Simulation summary

InSe in C2/m, #12 / MACE-MPA-0+D3(BJ) (machine-learned potential) / minimum optical phonon frequency ω_min at the Γ point (imaginary modes negative): 37.23 cm^-1
MgNbI4 in R-3m, #166, on the lattice of MgVI4 / r²SCAN+D3(BJ) / minimum optical phonon frequency ω_min at the Γ point (imaginary modes negative): 18.66 cm^-1
Pb3Sn3S4Se2 in P3m1, #156, +1% uniaxial strain along [0001] / N12 / minimum optical phonon frequency ω_min at the Γ point (imaginary modes negative): 18.16 cm^-1
Sc3Tl2InTe6 in C2/m, #12 / DFT-r2SCAN / minimum optical phonon frequency ω_min at the Γ point (imaginary modes negative): 31.43 cm^-1